Within DD-r2SCAN, In on Si's site next to interstitial O in diamond cubic Si (Fd-3m) (net spin 0 μB at charge +1 and 1 μB at charge 0) (remark: other motions may carry the capture; such barriers missed their lab check, and real ones can be far lower) is found to have a Marcus-theory energy barrier to electron capture, initial charge +1 of 0.77 eV.
C on As's site next to a vacancy of As in zinc-blende GaAs (F-43m) (net spin 0 μB at charge +2 and 1 μB at charge +1) was studied in DD-r2SCAN (remark: one charge is never the lowest (negative U); other motions may carry the capture; such barriers missed their lab check, and real ones can be far lower), where its Marcus-theory energy barrier to electron capture, initial charge +2 equals 0.13 eV.
Within r2SCAN, Pd on Ga's site in zinc-blende GaP (F-43m) (net spin 2 μB at charge -1 and 1 μB at charge -2) (remark: the spin is unsure; such barriers missed their lab check, and real ones can be far lower) is found to have a Marcus-theory energy barrier to electron capture, initial charge -1 of 0.38 eV and a Marcus barrier for hole capture in charge state -2 of 1.72 eV.
Within r2SCAN, Al on Si's site next to Si on N's site in beta-Si3N4 (P63/m) (on the N site with 3 Si neighbours at a mean 1.73 Å, net spin 0 μB at charge 0 and 1 μB at charge -1, in a metastable form at charge -1) (remark: one charge is never the lowest (negative U); the pair isn't bound at some charges; other motions may carry the capture; the carrier changes its orbital on the way; such barriers missed their lab check, and real ones can be far lower) is found to have a Marcus barrier for hole capture in charge state -1 of 1.06 eV.
Within HSE06, Zr on Ga's site next to a vacancy of Ga in β-Ga2O3 (C2/m) (on the Ga site with 4 O neighbours at a mean 1.84 Å and the Ga site with 4 O neighbours at a mean 1.84 Å, net spin 2 μB at charge 0 and 1 μB at charge -1) (remark: it has rearranged away from the named sites; one charge is never the lowest (negative U); the carrier changes its orbital on the way; the host also self-traps holes; such barriers missed their lab check, and real ones can be far lower) is found to have a Marcus barrier for hole capture in charge state -1 of 0.08 eV.
The V(In)–Mg(In) center in bixbyite In₂O₃ (on the In site with 6 O neighbours at a mean 2.18 Å and the In site with 6 O neighbours at a mean 2.19 Å, net spin 0 μB at charge -2 and 1 μB at charge -3, in a metastable form at charge -2) was studied in HSE06 (remark: one charge is never the lowest (negative U); a lower electronic state was found; the pair isn't bound at some charges; one vibration describes it poorly; from an extrapolated curve; such barriers missed their lab check, and real ones can be far lower), where its Marcus-theory energy barrier to electron capture, initial charge -2 equals 0.67 eV.
The Cᵢ–S(C) center in 4H-SiC (on the hexagonal site of C, net spin 1 μB at charge +1 and 0 μB at charge 0, in a metastable form at charge 0) was studied in DD-r2SCAN (remark: such barriers missed their lab check, and real ones can be far lower), where its Marcus barrier for hole capture in charge state 0 equals 0.68 eV.
Within HISS, Fe(Ti) in anatase TiO₂ (I4₁/amd) (net spin 4 μB at charge +2 and 3 μB at charge +1) (remark: the same atoms are lower as another defect; the spin is unsure; a lower electronic state was found; such barriers missed their lab check, and real ones can be far lower) is found to have a Marcus-theory energy barrier to electron capture, initial charge +2 of 0.68 eV.
Within r2SCAN, Sc(Ce) in ceria (CeO₂) (net spin 1 μB at charge 0 and 0 μB at charge -1) (remark: from an extrapolated curve; such barriers missed their lab check, and real ones can be far lower) is found to have a Marcus-theory energy barrier to electron capture, initial charge 0 of 0.36 eV, a classical hole capture barrier at charge -1 from the configuration coordinate diagram of 0.10 eV and a Marcus barrier for hole capture in charge state -1 of 0.14 eV.
Co(Zn) in ZnTe (net spin 3 μB at charge 0 and 2 μB at charge -1) was studied in DD-r2SCAN (remark: such barriers missed their lab check, and real ones can be far lower), where its Marcus-theory energy barrier to electron capture, initial charge 0 equals 0.76 eV.
The Hᵢ–V(O) center in α-quartz SiO₂ (P3₂21) (net spin 0 μB at charge +1 and 1 μB at charge 0) was studied in HSE06 (remark: one charge is never the lowest (negative U); other motions may carry the capture; one vibration describes it poorly; from an extrapolated curve; such barriers missed their lab check, and real ones can be far lower), where its Marcus barrier for hole capture in charge state 0 equals 0.33 eV.
Within HSE06, N(O) in hexagonal La₂O₃ (P3̄m1) (net spin 0 μB at charge +5 and 1 μB at charge +4) (remark: an unsure charge correction; such barriers missed their lab check, and real ones can be far lower) is found to have a Marcus-theory energy barrier to electron capture, initial charge +5 of 1.27 eV.